Simulation summary

gold(I) bromide, substitutional tellurium impurity at the bromine site (TeBr) in a sheet, 12.5% Te-doped / PBEsol (remark: doubtful: the moment doesn't fit the electron count, so bands are partly filled on this k-mesh) / computed widest gap near the Fermi level 1.555 eV / computed gap between filled and empty levels 0.000 eV
AgCuNiSn (F$\bar{4}$3m), (110)-oriented surface, 8.9 Å thick film / PBE / mean distance to the nearest neighbour 2.633 Å / distance between the film's outermost nuclei 7.486 Å / shortest distance between two atoms 2.577 Å
Na3Cl2I (P-3m1), (10-10) surface, 11.0 Å film / PBE / electron affinity 2.6 eV
TlGaGe$_2$Te$_2$ (R3m), freestanding sheet, 2 monolayers / PBE+D3(BJ) / computed band gap 0.0 eV
GeBi$_2$Te$_4$ (R$\bar{3}$m), freestanding sheet, 2 monolayers / SCAN / ionization potential 4.9 eV
TeSe2 (P43212), neutral Te vacancy, 24-atom cell, Se-rich / PBEsol (remark: doubtful: it includes the strain energy of another functional's geometry) / defect formation energy 1.1 eV
SnGeCSi$_9$ (Cm) / PBEsol (remark: doubtful: the cell and its end members may not have kept one structure) / energy of mixing from SnGe2Si9 and SnC2Si9 in the Cm structure 16.67 meV/atom
CoNiF$_4$ (Cmmm), (010)-oriented surface, 10.0 Å thick film / r²SCAN+rVV10 / largest spin moment on one atom 2.792 μB
MgSiN2 (R3m), (11-20) surface, 9.3 Å film / PBE+D3(BJ) (remark: doubtful: it includes the strain energy of another functional's geometry) / surface energy 1.3 J/m²
GeBi2Sb2Te7 (P3m1), Sn substituting for Sb (site 2 of 2), 1 in 6 / LDA (remark: doubtful: it includes the strain energy of another functional's geometry) / substitution energy -0.1 eV
In$_2$Ga$_2$AlSb$_5$ (C2), substitutional cadmium impurity at the gallium site (CdGa) (site 2 of 2), 1/6 substitution / PBEsol / substitution energy 0.5 eV
SrPtSi (P2$_1$3), (001)-oriented surface, 12.9 Å thick film / WC / work function 3.0 eV
PbSiC2 (P3m1), Ga substituting for Pb (site 2 of 4), 25% Ga / PBE (remark: doubtful) / lattice constant c 22.50 Å / mean distance from the doped site to its 4 nearest neighbours 2.057 Å / change in volume per atom -5.412 %
MoFe (Cmme), (010)-oriented surface, 8.3 Å thick film / PBE / net moment 1.2 μB per atom
ordered Al$_{0.25}$Ga$_{0.75}$Sb (P$\bar{4}$3m) / PET-OMat-S (machine-learned potential) / transverse speed of sound in a polycrystal 2.456 km/s / elastic Debye temperature 260.6 K
CuInSSe (Cc), (010) surface, 8.1 Å film / PBE / ionization potential 5.1 eV
Ge$_2$SiN$_4$ (P2$_1$/m), (010)-oriented surface, 7.6 Å thick film / LDA / ionization potential 6.2 eV
TaSiC$_2$ (P3m1), substitutional vanadium impurity at the silicon site, 1/9 substitution / LDA (remark: doubtful: it includes the strain energy of another functional's geometry) / substitution energy 0.1 eV
Fe$_2$Pt$_3$Ni$_3$ (P4mm), substitutional copper impurity at the nickel site (CuNi) (next to 4 Fe, 4 Ni and 4 Pt), 16.7% Cu-doped / WC / density of states within about 0.4 eV of the Fermi level 0.919 states/eV per atom / spin polarisation near the Fermi level -49.96 % / net spin moment of the cell 18.2 μB / largest spin moment on one atom 3.213 μB
OsCoSb4 (P2/m), (110) surface, 11.3 Å film / LDA / work function 4.8 eV
ordered Sc$_{0.5}$Ga$_{0.5}$N (R$\bar{3}$m) / PET-OMAD-S+D3(BJ) (machine-learned potential) / volume 10 Å³ per atom
Hf4CN2 (I-4m2), Zr substituting for Hf (4-fold site), 1 in 20 / MACE-MPA-0 (machine-learned potential) / substitution energy 0.1 eV
MgLaGa (P31m), substitutional tin impurity at the magnesium site (SnMg), 1/9 substitution / r²SCAN+rVV10 / density of states within about 0.4 eV of the Fermi level 0.508 states/eV per atom
tin dioxide, (010) thin film, slab thickness of about 12 Å / LAK / electron affinity 6.2 eV
PbSiAs$_2$ (R3m), freestanding sheet, 1L nanosheet / PBE (remark: doubtful) / ionization potential 3.8 eV
boron thiophosphate (I222), neutral phosphorus-on-sulfur antisite (PS), 36-atom simulation cell, +2.4% equibiaxial strain parallel to (001) / LDA / net spin moment of the cell 1 μB / largest spin moment on one atom 0.698 μB
RuFe (Pm$\bar{3}$m), (110)-oriented surface, 10.5 Å thick film / PBE / density of states within about 0.2 eV of the Fermi level 1.441 states/eV per atom / spin polarisation near the Fermi level 0.70 % / largest spin moment on one atom 2.827 μB
InGa$_2$Al$_2$As$_5$ (R3m), (11$\bar{2}$0)-oriented surface, 4.1 Å thick film / LDA (remark: doubtful: it includes the strain energy of another functional's geometry) / surface energy 0.6 J/m²
magnesium cobalt sulfide (Fd$\bar{3}$m) / HSE06 / computed widest gap near the Fermi level 1.896 eV / computed gap between filled and empty levels 1.896 eV
GeSb2Te4 (R3m), neutral Sb vacancy (site 2 of 2), 28-atom cell, from the pure elements / LDA / defect formation energy 0.9 eV
Fe$_3$Pt$_4$Ni$_5$ (Pmmm), substitutional zinc impurity at the platinum site (ZnPt) (site 1 of 2), 12.5% Zn-doped / LDA / density of states within about 0.4 eV of the Fermi level 0.989 states/eV per atom / spin polarisation near the Fermi level -54.97 % / net spin moment of the cell 26.68 μB / largest spin moment on one atom 3.051 μB
covellite copper(II) sulfide (P6$_3$/mmc), neutral missing sulfur atom (VS) (5-fold site), 36-atom cell, S-rich growth conditions / SevenNet-0 (machine-learned potential) / defect formation energy 2.4 eV